At the r²SCAN level, MgMnCr4Se8 (F-43m, no. 216) shows an average Bader volume per Mg atom of 6.8 Å3, an average Bader volume per Mn atom of 15.6 Å3, an average Bader volume per Cr atom of 10.9 Å3 and an average Bader volume per Se atom of 29.9 Å3.

At the r²SCAN level, Y5RuAu2 (Pbam, no. 55) shows an average Bader volume per Y atom of 17.7 Å3, an average Bader volume per Ru atom of 37.9 Å3 and an average Bader volume per Au atom of 37.2 Å3.

At the r²SCAN+U level, Bi2NiRhO8 (P2/m, no. 10) shows an average Bader volume per Bi atom of 13.0 Å3, an average Bader volume per Ni atom of 9.0 Å3, an average Bader volume per Rh atom of 11.0 Å3 and an average Bader volume per O atom of 12.3 Å3.

According to r²SCAN, La5Pb3I (P63/mcm) has an average Bader volume per La atom of 27.0 Å3, an average Bader volume per Pb atom of 44.8 Å3 and an average Bader volume per I atom of 34.2 Å3.

According to r²SCAN, Sr5GaGe2 (I4/mcm, no. 140) has an average Bader volume per Sr atom of 24.7 Å3, an average Bader volume per Ga atom of 65.0 Å3 and an average Bader volume per Ge atom of 42.0 Å3.

At the r²SCAN level, HgRhF6 (R-3, no. 148) shows an average Bader volume per Hg atom of 18.2 Å3, an average Bader volume per Rh atom of 10.4 Å3 and an average Bader volume per F atom of 13.9 Å3.

At the r²SCAN+rVV10 level, Fr3BrF2 (Immm, no. 71) shows an average Bader volume per Fr atom of 42.0 Å3, an average Bader volume per Br atom of 46.2 Å3 and an average Bader volume per F atom of 18.7 Å3.

According to r²SCAN, Ba2Mg5Zn12 (R-3m, no. 166) has an average Bader volume per Ba atom of 27.0 Å3, an average Bader volume per Mg atom of 7.4 Å3 and an average Bader volume per Zn atom of 23.7 Å3.

At the r²SCAN level, RaSr2(PO4)2 (R-3m, no. 166) shows an average Bader volume per Ra atom of 24.5 Å3, an average Bader volume per Sr atom of 16.6 Å3, an average Bader volume per P atom of 2.8 Å3 and an average Bader volume per O atom of 14.4 Å3.

At the r²SCAN level, LaTaRu (P4/nmm, no. 129) shows an average Bader volume per La atom of 25.1 Å3, an average Bader volume per Ta atom of 17.0 Å3 and an average Bader volume per Ru atom of 27.3 Å3.

According to r²SCAN+rVV10, BaAu2Bi2 (I4/mmm) has an average Bader volume per Ba atom of 27.9 Å3, an average Bader volume per Au atom of 27.9 Å3 and an average Bader volume per Bi atom of 29.4 Å3.

At the r²SCAN level, CsInGe (P4/nmm, no. 129) shows an average Bader volume per Cs atom of 41.0 Å3, an average Bader volume per In atom of 25.1 Å3 and an average Bader volume per Ge atom of 34.7 Å3.

According to r²SCAN, SrTcH9 (P63/mmc, no. 194) has an average Bader volume per Sr atom of 18.5 Å3, an average Bader volume per Tc atom of 12.6 Å3 and an average Bader volume per H atom of 7.6 Å3.

At the r²SCAN level, HfPd7P2 (I4/mmm, no. 139) shows an average Bader volume per Hf atom of 12.5 Å3, an average Bader volume per Pd atom of 16.5 Å3 and an average Bader volume per P atom of 13.2 Å3.

At the r²SCAN+U+rVV10 level, NH4V3O7 (P-1, no. 2) shows an average Bader volume per N atom of 14.7 Å3, an average Bader volume per H atom of 2.7 Å3, an average Bader volume per V atom of 7.0 Å3 and an average Bader volume per O atom of 14.1 Å3.

At the r²SCAN level, Cr2CoP3 (Pm, no. 6) shows an average Bader volume per Cr atom of 9.3 Å3, an average Bader volume per Co atom of 9.9 Å3 and an average Bader volume per P atom of 15.2 Å3.

At the r²SCAN level, La3Al4Si4 (Immm, no. 71) shows an average Bader volume per La atom of 23.3 Å3, an average Bader volume per Al atom of 11.9 Å3 and an average Bader volume per Si atom of 29.4 Å3.

At the r²SCAN+U level, RbCaPuBr6 (P-31c, no. 163) shows an average Bader volume per Rb atom of 30.8 Å3, an average Bader volume per Ca atom of 13.9 Å3, an average Bader volume per Pu atom of 21.6 Å3 and an average Bader volume per Br atom of 44.7 Å3.

According to r²SCAN, W2Co (I4/mcm) has an average Bader volume per W atom of 15.2 Å3 and an average Bader volume per Co atom of 11.5 Å3.

According to r²SCAN, CdNiIO6 (P-31c, no. 163) has an average Bader volume per Cd atom of 14.4 Å3, an average Bader volume per Ni atom of 7.4 Å3, an average Bader volume per I atom of 8.6 Å3 and an average Bader volume per O atom of 12.7 Å3.

According to r²SCAN+rVV10, FrPdPo (C2/m, no. 12) has an average Bader volume per Fr atom of 43.7 Å3, an average Bader volume per Pd atom of 24.6 Å3 and an average Bader volume per Po atom of 43.9 Å3.

According to r²SCAN+rVV10, YScSb (I4/mmm) has an average Bader volume per Y atom of 18.8 Å3, an average Bader volume per Sc atom of 17.1 Å3 and an average Bader volume per Sb atom of 41.1 Å3.

According to r²SCAN, NaNiMnTe3 (P21/m, no. 11) has an average Bader volume per Na atom of 10.4 Å3, an average Bader volume per Ni atom of 14.4 Å3, an average Bader volume per Mn atom of 12.7 Å3 and an average Bader volume per Te atom of 39.5 Å3.

According to r²SCAN, Mg2Pd3Cu3 (Pmmm, no. 47) has an average Bader volume per Mg atom of 5.2 Å3, an average Bader volume per Pd atom of 19.5 Å3 and an average Bader volume per Cu atom of 14.2 Å3.

At the r²SCAN level, AgZnF3 (R-3c, no. 167) shows an average Bader volume per Ag atom of 18.1 Å3, an average Bader volume per Zn atom of 8.2 Å3 and an average Bader volume per F atom of 11.9 Å3.

At the r²SCAN level, Zr6CBi (R-3, no. 148) shows an average Bader volume per Zr atom of 20.6 Å3, an average Bader volume per C atom of 15.1 Å3 and an average Bader volume per Bi atom of 32.8 Å3.

At the r²SCAN level, FeNi9Cu2 (P4/mmm, no. 123) shows an average Bader volume per Fe atom of 9.9 Å3, an average Bader volume per Ni atom of 10.9 Å3 and an average Bader volume per Cu atom of 10.5 Å3.

At the r²SCAN level, Ba3Sc(CO3)F7 (Cmcm, no. 63) shows an average Bader volume per Ba atom of 23.5 Å3, an average Bader volume per Sc atom of 8.2 Å3, an average Bader volume per C atom of 2.9 Å3, an average Bader volume per O atom of 15.7 Å3 and an average Bader volume per F atom of 14.4 Å3.

At the r²SCAN level, CaPdAuGe2 (I-4m2, no. 119) shows an average Bader volume per Ca atom of 14.2 Å3, an average Bader volume per Pd atom of 20.8 Å3, an average Bader volume per Au atom of 23.8 Å3 and an average Bader volume per Ge atom of 19.4 Å3.

According to r²SCAN+rVV10, TiTeSe4 (Imma, no. 74) has an average Bader volume per Ti atom of 9.8 Å3, an average Bader volume per Te atom of 21.3 Å3 and an average Bader volume per Se atom of 30.8 Å3.

According to r²SCAN, Y2O3 (Pbca, no. 61) has an average Bader volume per Y atom of 12.8 Å3 and an average Bader volume per O atom of 15.3 Å3.

According to r²SCAN, RbFeUS3 (Cmcm, no. 63) has an average Bader volume per Rb atom of 27.9 Å3, an average Bader volume per Fe atom of 13.0 Å3, an average Bader volume per U atom of 19.6 Å3 and an average Bader volume per S atom of 30.6 Å3.